[strained cells' levels (r2SCAN, without spin-orbit coupling)] Mg4GeSi (R-3m, rhombohedral), temperature: 300, bands: hse06, carriers: holes, doping: 19: DP constant for holes = 3.0 eV
[r2SCAN meta-GGA] SrGa4 (I4/mmm, tetragonal): modulus of elasticity in shear = 32 GPa, E = 81 GPa
[isotropic Eliashberg theory in r2SCAN] Cu7Ag (Fm-3m, cubic): isotropic Eliashberg T_c = 0.0 K
[r2SCAN+rVV10] MgAl2Se2S2 (R-3m, rhombohedral): modulus of elasticity in shear = 21 GPa, E = 54 GPa